tetragonal Cu$_{2}$InGaSe$_{4}$ (I$\bar{4}$2m, no. 121), electron carriers; r²SCAN+SOC (remark: The undoped crystal's own electrons and holes change the coefficient by 10 μV/K or more up to 10¹⁸ per cm³ at 600 K and up to 10¹⁹ at 900 K, and the second set's often at heavier doping and lower temperature too. Those values hang on the gap, and on giving electrons and holes the same relaxation time. r2SCAN usually makes a gap too narrow. HSE06 gives these bands a gap of 0.78 eV); max. power factor/τ (Seebeck magnitude ≥ 100 μV/K, T = 300 K) 0.63 ×10¹⁰ W/(m K² s); max. power factor/τ (Seebeck magnitude ≥ 100 μV/K, T = 600 K) 2.3 ×10¹⁰ W/(m K² s)